Calculations on bulk ZnSe (F-43m) in which Sb substitutes for 6.25% of the Se (N_Sb = 1.4×10²¹ cm⁻³) (neutral dopants arranged periodically, fixed undoped r2SCAN cell, without spin-orbit interaction) with HSE06 on r2SCAN geometries (remark: not checked against measurements; unreliable, as the coarse k-mesh may polarize the carriers falsely; its carriers are neither clearly free nor bound) yield a CBM spin splitting (minority − majority) of 0.010 eV.